First-principles data

- AlCoCuNi (Pmmm): DFT-PBEsol B<sub>0</sub> 191 GPa
- HgBa<sub>2</sub>SOBr<sub>2</sub> (#8): HISS+SOC B<sub>0</sub> 26 GPa
- Al<sub>2</sub>AgPt<sub>2</sub>Zr<sub>3</sub>Mg (#38): PET-OMat-S (machine-learned potential) B<sub>0</sub> 124 GPa
- ordered Na<sub>0.5</sub>Li<sub>0.5</sub>Cl<sub>0.75</sub>Br<sub>0.25</sub> (#123): DFT-PBEsol B<sub>0</sub> 28 GPa